Simulation summary

rVV10 run on Ir2SOCl2 [Pm] (remark: doubtful: the cell and its end members may not have kept one structure) finished: ΔE_mix vs. P3m1 IrSCl and P3m1 IrOCl = 8.681 meV atom⁻¹
r²SCAN+D3(BJ) run on trigonal Ir4S3OCl4 [P3m1] (remark: doubtful: the cell and its end members may not have kept one structure) finished: ΔE_mix vs. P3m1 IrSCl and P3m1 IrOCl = 8.549 meV atom⁻¹
r²SCAN+D3(BJ) run on trigonal Ir4SO3Cl4 [P3m1] (remark: doubtful: the cell and its end members may not have kept one structure) finished: ΔE_mix vs. P3m1 IrSCl and P3m1 IrOCl = 12.73 meV atom⁻¹